First-principles data

r²SCAN+rVV10 gives LiNbO3-type ZnTiO3 [R3c] a magnetic moment per atom of 0.0 Bohr magnetons per atom.
r2SCAN gives UAsP [P4/nmm] a cell volume per atom of 21 Å³/atom.
HSEsol predicts that LaCdAlS4 [I-4] has a calculated minimum vertical gap between the valence and conduction bands of 2.77 eV and a density of 4.29 g/cm3.
r2SCAN predicts that ThB2 [P6/mmm] has a cell volume per atom of 14 Å³/atom.
r²SCAN+rVV10 gives KLuMnSe3 [Cmcm] a density of 5.31 g/cm3, an energy relative to competing phases of 21 meV atom⁻¹ and an atomization energy per atom of 4.46 eV per atom.
r²SCAN+U gives CoFeF4 [I41md] a density of 4.41 g/cm3 and an energy relative to competing phases of 1 meV atom⁻¹.
r²SCAN+rVV10 gives RbGd2CuS4 [Cmcm] a formation enthalpy of -1.9 eV per atom.
PBE gives CaLa2O4 [R-3m] a calculated minimum vertical gap between the valence and conduction bands of 4.01 eV.